DFT results

Compound  Symmetry  Theory  Interband ε_2 averaged over 800–2500 nm
tetragonal Pt3PdLa2Sb4  P-4m2  r2SCAN  31
orthorhombic Sn3Sr2Ge  Imm2  r2SCAN  22
rhombohedral Y3La4SrSe8  R-3m  r²SCAN+rVV10  4.5
tetragonal Al2GaAg9  P4/mmm  r2SCAN  20